r2SCAN on HSE06 geometries predicts that a B-for-Al substitution adjacent to a Ca-for-Al substitution (BAl–CaAl) in AlN (aluminium nitride) (charge 0, spin 1/2, about Cs symmetry, nucleus: Al with 4 N at 1.88 to 1.90 Å, 4.59 Å from the atom with the most spin, mean of 2 alike) has a ²⁷Al CQ of 0.99 MHz and a Voronoi atomic spin population ρ of 0.004 electrons.

r2SCAN on HSE06 geometries gives a Ru-for-Al substitution (RuAl) in α-aluminum(III) oxide (charge 0, spin 1/2, about C3 symmetry, nucleus: Al with 6 O at 1.85 to 1.99 Å, 3.54 Å from the atom with the most spin, mean of 3 alike) a ²⁷Al CQ of -3.09 MHz and a Voronoi atomic spin population ρ of 0.002 electrons.